DFT results

Compound  Symmetry  Case  Method  Remark  Result
tetragonal AgCaAs2  P4/nmm, no. 129  -  r2SCAN  doubtful: it relaxed to a cell whose proportions differ from the given one's by over 8%  frequency of the lowest Γ-point optical mode (negative values denote imaginary frequencies) -254.8 cm⁻¹
Al2GaTe3  C2/m  -  PET-OMAD-S+D3(BJ) (machine-learned potential)  -  frequency of the lowest Γ-point optical mode (negative values denote imaginary frequencies) 39.87 cm⁻¹
Y2PdMn3Sn4  P-4m2  -  PBEsol  -  frequency of the lowest Γ-point optical mode (negative values denote imaginary frequencies) 23.36 cm⁻¹
HgZnSSe  P63mc  -  PBEsol  -  frequency of the lowest Γ-point optical mode (negative values denote imaginary frequencies) 22.31 cm⁻¹
PtTeSe4  C2/m  -  r²SCAN+rVV10  -  frequency of the lowest Γ-point optical mode (negative values denote imaginary frequencies) 71.95 cm⁻¹
monoclinic Al4La3Ge2  C2/m, no. 12  -  MACE-MPA-0 (machine-learned potential)  -  frequency of the lowest Γ-point optical mode (negative values denote imaginary frequencies) 52.62 cm⁻¹
hexagonal SnAl5Ag12  P-62m, no. 189  -  MACE-MPA-0 (machine-learned potential)  -  frequency of the lowest Γ-point optical mode (negative values denote imaginary frequencies) 51.33 cm⁻¹
tetragonal AuMgCaSi2  I-4m2, no. 119  -  PBEsol  -  frequency of the lowest Γ-point optical mode (negative values denote imaginary frequencies) 101.8 cm⁻¹
trigonal Al3Co4Ti2  P-3m1, no. 164  -  SevenNet-l3i5 (machine-learned potential)  -  frequency of the lowest Γ-point optical mode (negative values denote imaginary frequencies) 87.44 cm⁻¹
Ti6Ga2O  Fm-3m  -  PBEsol  -  frequency of the lowest Γ-point optical mode (negative values denote imaginary frequencies) 156.1 cm⁻¹
cinnabar-type HgSe  P3221  at 0.5 GPa  PET-MAD-S 1.6+D3(BJ) (machine-learned potential)  -  frequency of the lowest Γ-point optical mode (negative values denote imaginary frequencies) 32.77 cm⁻¹
cubic CuUBa2O6  Fm-3m, no. 225  -  PET-OMat-S (machine-learned potential)  -  frequency of the lowest Γ-point optical mode (negative values denote imaginary frequencies) -156.8 cm⁻¹
SrCu2SiTe4  I222  -  PET-OMat-S (machine-learned potential)  -  frequency of the lowest Γ-point optical mode (negative values denote imaginary frequencies) -43.30 cm⁻¹
C10Cl8  P21/c  -  r²SCAN+D3(BJ)  -  frequency of the lowest Γ-point optical mode (negative values denote imaginary frequencies) 18.70 cm⁻¹
tetragonal Al5NiRh4  P4/mmm, no. 123  -  PBEsol  -  frequency of the lowest Γ-point optical mode (negative values denote imaginary frequencies) 81.29 cm⁻¹
hexagonal LiCaP  P63/mmc, no. 194  -  PBEsol  -  frequency of the lowest Γ-point optical mode (negative values denote imaginary frequencies) 91.04 cm⁻¹
cubic RuBe4Ge  F-43m, no. 216  -  optPBE-vdW  -  frequency of the lowest Γ-point optical mode (negative values denote imaginary frequencies) 175.8 cm⁻¹
rhombohedral ZrBi2CaO6  R3, no. 146  -  MACE-MPA-0+D3(BJ) (machine-learned potential)  -  frequency of the lowest Γ-point optical mode (negative values denote imaginary frequencies) 78.49 cm⁻¹
BaLiBiTe3  P21/m  -  PET-MAD-S 1.6 (machine-learned potential)  -  frequency of the lowest Γ-point optical mode (negative values denote imaginary frequencies) 29.73 cm⁻¹
ZrFeCoIn  F-43m  -  PET-OMat-S (machine-learned potential)  -  frequency of the lowest Γ-point optical mode (negative values denote imaginary frequencies) 190.0 cm⁻¹
CO2  P42/mnm  at 2 GPa  LDA  -  frequency of the lowest Γ-point optical mode (negative values denote imaginary frequencies) 143.1 cm⁻¹
triclinic C10H12Br2CuN4O2  P-1, no. 2  under an applied pressure of 4 GPa  r²SCAN+D3(BJ)  -  frequency of the lowest Γ-point optical mode (negative values denote imaginary frequencies) 54.36 cm⁻¹
tetragonal FeCoAs  P4/nmm, no. 129  -  PET-OMat-S (machine-learned potential)  -  frequency of the lowest Γ-point optical mode (negative values denote imaginary frequencies) 104.0 cm⁻¹
Fe7Rh3PdNi3  P4mm  -  PET-OMat-S (machine-learned potential)  -  frequency of the lowest Γ-point optical mode (negative values denote imaginary frequencies) 43.77 cm⁻¹
orthorhombic AlRuNb  Amm2, no. 38  -  PET-MAD-S 1.6 (machine-learned potential)  -  frequency of the lowest Γ-point optical mode (negative values denote imaginary frequencies) 40.48 cm⁻¹
CuZn5Ga4  R-3m  -  PBEsol  -  frequency of the lowest Γ-point optical mode (negative values denote imaginary frequencies) 21.96 cm⁻¹
tetragonal Mn5Zr4Y  P4/mmm, no. 123  -  PET-OMat-S (machine-learned potential)  -  frequency of the lowest Γ-point optical mode (negative values denote imaginary frequencies) 42.74 cm⁻¹
tetragonal NbAu3Te4  P-42m, no. 111  -  MACE-MPA-0 (machine-learned potential)  -  frequency of the lowest Γ-point optical mode (negative values denote imaginary frequencies) -25.30 cm⁻¹
rhombohedral LiNi2AgSc4  R-3m, no. 166  -  PET-OMat-S (machine-learned potential)  -  frequency of the lowest Γ-point optical mode (negative values denote imaginary frequencies) 71.82 cm⁻¹
orthorhombic NbTlF8  Amm2, no. 38  constrained to the ScNbF8 lattice  PBEsol  -  frequency of the lowest Γ-point optical mode (negative values denote imaginary frequencies) 44.54 cm⁻¹; relative permittivity ε_r (electronic contribution, averaged over directions) 3.248; n_∞ (orientational average) 1.802
trigonal Al6Cu3Rh  P3m1, no. 156  -  PBEsol  -  frequency of the lowest Γ-point optical mode (negative values denote imaginary frequencies) 86.49 cm⁻¹
tetragonal Sn3AgAu4Eu2  P-4m2, no. 115  -  PET-OMat-S (machine-learned potential)  -  frequency of the lowest Γ-point optical mode (negative values denote imaginary frequencies) -32.96 cm⁻¹